Simulation summary

compound; symmetry; functional; calculated band-gap energy [eV]
ordered Mg0.5Cd0.25Zn0.25Se; C2/m; HSE06@PBE; 1.28